Compound; Symmetry; Case; Theory; Remark; Result
α-In2Se3-type monolayer of In2SeTe2 (Se-In-Te-In-Te from the bottom); -; polar phase with the 4-coordinated metal on the bottom, coherent switching, fixed cell; DFT (PBEsol); "not checked against measurements; rough, as the gap is nearly or fully closed; the gap closes away from the polar form, so it's sensitive to the k-mesh"; "switching barrier, polar → reversed form 46.80 meV per 5-atom cell; ΔE_sw back from the reversed form 27.56 meV per 5-atom cell"
monoclinic ZrO2; P21/c; Pd on Zr's site, charge -3, spin 1/2, about C1 symmetry, nucleus: Zr with 7 O at 1.96 to 2.31 Å, 3.69 Å from the atom with the most spin; DD-PBE0 on HSE06 geometries; "hardly checked against measurements for such a metal; the isotropic part lacks core polarization"; b(⁹¹Zr) (axial hf coupling, A∥ = a + 2b) 0.53 MHz